Calculated properties

1. hafnium dioxide in Pca21, (Ti_Hf–Sr_Hf) defect complex: HSE06 (remark: the host may rearrange around Sr_Hf–Ti_Hf(+2); the host may rearrange around Sr_Hf(+2); the host may rearrange around Ti_Hf(+2)) binding energy (positive if they attract) (Fermi level at the host's own trapped hole's level) 0.29 eV